First-principles data

compound; space group; theory; remark; result
Zr3Fe3BeGe2; P-62m; PBE; -; "max. atomic moment 1.57 μ_B; saturation magnetization 0.00 T; magnitude of the spin polarization at the Fermi level 0.0 %; E(lowest non-FM order) − E(FM) -55 meV per magnetic atom"
MnCoAs; P-62m; r²SCAN; -; "max. atomic moment 3.67 μ_B; saturation magnetization 1.27 T; magnitude of the spin polarization at the Fermi level 5 %; E(lowest non-FM order) − E(FM) 11 meV per magnetic atom"
Na3Fe4O8; C2/m; r²SCAN; the magnetic order is undecided; "max. atomic moment 3.90 μ_B; saturation magnetization 0.00 T; E(lowest non-FM order) − E(FM) -60 meV per magnetic atom"
FeScO2(OH)2; Fdd2; r2SCAN+U; -; "max. atomic moment 3.98 μ_B; saturation magnetization 0.00 T; E(lowest non-FM order) − E(FM) -116 meV per magnetic atom"
CoPd2; I4/mcm; PBE; -; "max. atomic moment 2.03 μ_B; saturation magnetization 0.70 T; magnitude of the spin polarization at the Fermi level 76 %; E(lowest non-FM order) − E(FM) 42 meV per magnetic atom"
Mn2Ta2O9; P1; r2SCAN+U; -; "max. atomic moment 2.58 μ_B; saturation magnetization 0.00 T; E(lowest non-FM order) − E(FM) -1 meV per magnetic atom"
BaFe2AsP; I4mm; r²SCAN; -; "max. atomic moment 2.74 μ_B; saturation magnetization 0.00 T; magnitude of the spin polarization at the Fermi level 0.0 %; E(lowest non-FM order) − E(FM) -299 meV per magnetic atom"
RaCuSi2O6; P4/mmm; r2SCAN+rVV10; -; "max. atomic moment 0.67 μ_B; saturation magnetization 0.00 T; E(lowest non-FM order) − E(FM) -8 meV per magnetic atom"